Formula & Case & Theory & Remark & XPS chemical shift of Hf 4f7/2 from the substrate component [eV] & Initial-state contribution to the Hf 4f7/2 core-level shift relative to the substrate peak [eV] & Final-state relaxation term in BE(Hf 4f7/2) − BE(substrate Hf 4f7/2) [eV] \\
\hline
hydroxylated monoclinic HfO2(-111), with 2.3 terminal OH and 2.3 bridging OH per nm² & surface Hf atom (bonded to 6 O and H; 1.6 Å below the adsorbate-free surface's top heavy atom; one of 2 alike) beside intact adsorbed SiH4, coverage 0.76 per nm² & r2SCAN ΔSCF on r2SCAN+rVV10 geometries & its lab check passed, but had no case like this; less sure for a transition metal in a compound & 0.06 & 0.01 & 0.05 \\